Calculated properties

DFT-r2SCAN run on barium copper chromium sulfide (BaCu2CrS4) (I222) finished: mean electron effective mass = 13.00 electron masses
DFT-r2SCAN run on Ba-Pd-Au-Ga compound BaPdAuGa2 (P4/nmm) finished: states at the Fermi level per eV per atom of its element (Ba 5d) = 0.63, states at the Fermi level per eV per atom of its element (Pd 4d) = 0.21, states at the Fermi level per eV per atom of its element (Au 5d) = 0.10, states at the Fermi level per eV per atom of its element (Ga 4s) = 0.052, states at the Fermi level per eV per atom of its element (Ga 4p) = 0.79
r2SCAN+rVV10 shifted to the HSE06 gap run on TiTeSe4 (C2/m) finished: calculated onset above band gap = 0.34 eV, onset of direct absorption at 10 per μm = 1.01 eV, efficiency of an ideal solar cell 0.5 μm thick by direct absorption = 12.3 %
DFT-r2SCAN run on V5Cr4 (I4/mmm) finished: states at the Fermi level = 0.89 per eV per atom
DFT-r2SCAN run on calcium rhodium antimonide (CaRhSb2) (P4/nmm) finished: reflectance (450 nm) = 45 %, reflectance (550 nm) = 61 %, reflectance (633 nm) = 58 %, reflectance (650 nm) = 58 %
DFT-r2SCAN run on Sc-Ti-Rh compound ScTi4Rh5 (P4/mmm) finished: shear modulus = 39.7 GPa, Young's modulus = 111 GPa, Poisson ratio = 0.40, density = 8.23 g/cm³, hydrostatic bulk modulus = 172 GPa, universal anisotropy index = 1.1
DFT-r2SCAN run on potassium lithium aluminum phosphide (K2LiAlP2) (Ibam) finished: hole mass (along c) = 1.0 m_e, hole mass (along a) = 1.3 m_e, hole mass (along b) = 32 m_e
DFT-r2SCAN run on VNi14Zn (P4/mmm) finished: electrons per atom (filled shells, V 3d) = 3.9, band centre from the Fermi level (filled shells, V 3d) = -2.67 eV, electrons per atom (filled shells, Ni 3d) = 8.8, band centre from the Fermi level (filled shells, Ni 3d) = -2.26 eV, electrons per atom (filled shells, Zn 3d) = 10, band centre from the Fermi level (filled shells, Zn 3d) = -7.37 eV
DFT-r2SCAN run on yttrium platinum silicide (YPt2Si2) (P4/nmm) finished: unscreened plasma energy of free electrons = 5.05 eV, least unscreened plasma energy over polarisations = 3.98 eV, lowest plasmon = 18.54 eV, plasmonic quality −ε1/ε2 at 633 nm = 0.21, sunlight absorbed by an opaque piece = 44 %, daylight through a 10 nm film = 40 %
DFT-r2SCAN run on Na5TaO5 (C2/c) finished: elastic constant (C44) = 37.1 GPa, elastic constant (C55) = 42.4 GPa, elastic constant (C66) = 33.3 GPa, elastic constant (C15) = 0.7 GPa, elastic constant (C25) = -10.8 GPa, elastic constant (C35) = -1.4 GPa
DFT-r2SCAN run on Li2RhIn (F-43m) finished: interband ε2 (3 eV) = 7.0, interband ε2 (5 eV) = 1.7
DFT-r2SCAN run on CaMgRh2Ge2 (P4mm) finished: reflectance (450 nm) = 45 %, reflectance (550 nm) = 47 %, reflectance (633 nm) = 48 %, reflectance (650 nm) = 49 %